First-principles data

[PBE+D3(BJ)] ordered Al0.75Ga0.25P in P-43m: alloy formation enthalpy from the F-43m parent compounds AlP and GaP = 1.956 meV atom⁻¹
[revPBE] ordered Al0.25Ga0.75P in P-43m: alloy formation enthalpy from the F-43m parent compounds AlP and GaP = 1.681 meV atom⁻¹